First-principles data

When an O atom (bonded to 2 In and 1 Zn; 2.44 Å from the defect) at interstitial H (charge -1; as a hydroxyl; nearest metals Zn at 2.3 Å, Zn at 2.5 Å, Zn at 2.6 Å, In at 2.7 Å and Ga at 3.3 Å) in a-InGaZnO4 is calculated with HSE06 on r2SCAN geometries (remark: such values missed their lab check; a learned potential made the glass; it may ionize in a larger cell; metals trap two of the electrons, and in HSE06 such forms are almost never as stable as charge +1), the NQCC C_Q for ¹⁷O is 4.84 MHz.